Crystal, Space group, Case, Theory, Remark, Result
manganese nickel germanide (MnNiGe), P6₃/mmc, parallel spins, MVS, -, largest local spin magnetic moment μ_spin 3.461 μB
manganese rhodium cobalt germanide (MnRhCoGe), F4̄3m, under uniaxial strain of +1% in the [111] direction, LDA, -, density of states within about 0.2 eV of the Fermi energy 0.380 states/eV per atom; average Fermi velocity 4.624 10⁵ m/s; spin polarization around the Fermi energy 35.24 %; largest local spin magnetic moment μ_spin 3.267 μB; MAE per atom (> 0 for easy axis) 0.011 meV atom⁻¹; Ku 0.148 MJ/m³
scandium sulfide (Sc₃S₄), C2/m, (010) in-plane biaxial strain of -0.75%, PBEsol, -, V/N 19 Å³/atom
Au-Al compound Au₇Al₃, C2/m, -, EAM (force field), doubtful: it relaxed to a cell whose proportions differ from the given one's by over 8%, V/N 17 Å³/atom